First-principles data

| Crystal | System | Theory | Remark | Segregation energy from its most stable site in bulk Mo (negative if bound) (most stable site) [eV] |
|---|---|---|---|---|
| P at the Σ3 (111)[1-10] symmetric tilt grain boundary in bcc Mo | 1.45 solutes per nm² of boundary | r2SCAN | this method missed its lab check | -1.83 |